First-principles data

With DFT-LDA, we obtain for a 2D sheet of zirconium pentatelluride (Cmcm) (layer count 2) (remark: doubtful: the k-points may have missed a band edge, or a crossing of bands) an electron affinity of 4.72 eV.
Calculations on Ga3AsSb2(100) surface (I-4m2) (6.3 Å slab) with rSCAN yield an electron affinity of 4.73 eV.
With r²SCAN+D3(BJ)-ATM, we obtain for tetragonal hafnium oxide(100) surface (9.0 Å slab) an electron affinity of 1.56 eV. Experiment gives HfO2 (phase not stated) an electron affinity of 2.5 eV.
Calculations on CaCdF4(101) surface (P4/mmm) (12.7 Å slab) with GGA-PBE yield an electron affinity of 3.88 eV.
Calculations on CdHgSSe(11-20) surface (R3m) (6.4 Å slab) with HSE yield an electron affinity of 4.03 eV.
With GGA-PBE, we obtain for Cs2PdI2F4(100) surface (C2/m) (13.3 Å slab) an electron affinity of 5.37 eV.
With GGA-PBE, we obtain for a 2D sheet of Zn3SiGe2Cl18 an electron affinity of 5.19 eV.
Calculations on a 2D sheet of 3R-molybdenum disulfide (thickness 1 layer) with HSE06@PBE yield an electron affinity of 3.87 eV. In experiments on MoS2 (P63/mmc), the electron affinity is 4 eV.